DFT results

1. KCaCO3F (P-6m2), (11-20) surface, 7.7 Å film: WC ionization potential 5.42 eV